First-principles data

Task: estimate the r²SCAN result for Nb3W2Mo2 (Fmmm).
Answer: density of states within about 0.4 eV of the Fermi level 0.609 states/eV per atom

Q: What does HSE give for the Sc3Pd2(110) surface (P4/mmm) (9.2-Å-thick slab) (remark: doubtful: it includes the strain energy of another functional's geometry)?
A: The surface energy is 1.13 J/m2.

Q: What does DFT-LDA give for a neutral v_Y center (next to 1 C, 1 N and 4 O) in Y4CNO2 (I4/mmm) (32-atom simulation cell)?
A: The density of states within about 0.4 eV of the Fermi level is 0.131 states/eV per atom.

Task: estimate the HSE result for the (110) surface of FeCo2Ni2 (I4mm) (7.0 Å film).
Answer: density of states within about 0.2 eV of the Fermi level 0.237 states/eV per atom, spin polarisation near the Fermi level -8.17 % and largest spin moment on one atom 3.325 μB

Task: estimate the GGA-PBEsol result for the (101) surface of RuIrCu (P4/nmm) (10.4 Å film).
Answer: density of states within about 0.2 eV of the Fermi level 0.992 states/eV per atom

Experimentally, PtSi (Pnma) has a work function of 5.4 eV (approximate mid-value of reported values).
Task: estimate the HSE result for the PtSi(110) surface (I4/mcm) (11.6-Å-thick slab).
Answer: work function 4.26 eV

Task: estimate the GGA-PBEsol result for a neutral v_Ga center (site 3 of 3) in Sc4PdGa3 (Pmm2) (32-atom simulation cell).
Answer: density of states within about 0.4 eV of the Fermi level 0.844 states/eV per atom

Q: What does r²SCAN give for the La3RhPt2In3(10-10) surface (P-62m) (6.6-Å-thick slab)?
A: The density of states within about 0.2 eV of the Fermi level is 0.630 states/eV per atom.

Task: estimate the PBEsol+DMFT result for the (010) surface of SrAgCrTe3 (P21/m) (8.4 Å film).
Answer: largest lasting moment of a d shell in the paramagnet 3.598 μB and largest instantaneous moment of a d shell 3.792 μB

Q: What does DFT-LDA give for MgMoN2 (P63/mmc) (remark: doubtful: it includes the strain energy of another functional's geometry)?
A: The formation energy is -1.31 eV/atom.

Task: estimate the r²SCAN result for a neutral v_Sb center (site 1 of 7) in ordered In0.25Ga0.75As0.125Sb0.875 (Cm) (48-atom simulation cell).
Answer: mean outward shift of the defect site's first shell of neighbours -0.397 Å and largest shift of a host atom 0.732 Å

Q: What does PET-OMat-S (machine-learned potential) give for the (11-20) surface of CoCuSn2 (P-6m2) (8.0 Å film)?
A: The surface energy is 1.03 J/m2.